First-principles data

Crystal; Symmetry; Method; Result
CuBaAs2O7; P2_1/c; r2SCAN meta-GGA; "hole mass mh at 23 degrees from [101] 12 m0; m*h,b 14 m0"
HfCsSe2F; P2_1/m; r²SCAN+rVV10; "m*h,b 0.16 m0; c-axis hole effective mass 3.4 m0"
TlBi2InO6; R3; r2SCAN meta-GGA; "ab-plane hole mass 3.5 m0; c-axis hole effective mass 6.9 m0"
C22H32Cl2Cu2N6O10; P-1; r²SCAN+rVV10; effective mass of holes at 3° to the b-axis 22 m0
InAsO4; Pnma; r2SCAN meta-GGA; "c-axis hole effective mass 2.2 m0; m*h,b 3.4 m0; hole mass along the a-axis 4.3 m0"
Pu2TlNa3Se6; C2/m; r²SCAN+rVV10; "m*h,b 2.0 m0; hole mass along the a-axis 2.4 m0; effective mass of holes along c* 34 m0"
Na2BeH4; Pnma; r2SCAN meta-GGA; "m*h,b 1.6 m0; c-axis hole effective mass 2.3 m0; hole mass along the a-axis 4.6 m0"
VSe2O6; P4cc; r²SCAN+U; c-axis hole effective mass 37 m0
NH6VP2O6; Cmc2_1; r²SCAN+U+rVV10; "m*h,b 3.5 m0; hole mass along the a-axis 11 m0"
AlSr2BaO4F; I4/mcm; r2SCAN meta-GGA; "ab-plane hole mass 2.5 m0; c-axis hole effective mass 1.6 m0"
Ca3SiP4; Pnma; r2SCAN meta-GGA; "m*h,b 0.23 m0; c-axis hole effective mass 0.99 m0; hole mass along the a-axis 5.6 m0"
GaCuI2Br2; P1; r²SCAN+rVV10; "effective mass of holes at 5° to the c-axis 1.8 m0; hole mass mh at 10 degrees from [1−10] 3.3 m0; hole mass mh at 17 degrees from [111] 6.3 m0"
CsLaTeS; R3m; r²SCAN+rVV10; "ab-plane hole mass 0.76 m0; c-axis hole effective mass 5.6 m0"
ZrCaO3; Cmcm; r2SCAN meta-GGA; "hole mass along the a-axis 1.2 m0; m*h,b 2.0 m0; c-axis hole effective mass 4.1 m0"
CrZnAs2O7; P2_1/c; r²SCAN+U; effective mass of holes at 19° to the ab-plane normal 7.4 m0
C15H11N3O4S; P2_1; r²SCAN+rVV10; "valence-band hole effective mass at an angle of 21° to a 2.1 m0; hole mass mh at 8 degrees from [101] 3.1 m0; m*h,b 19 m0"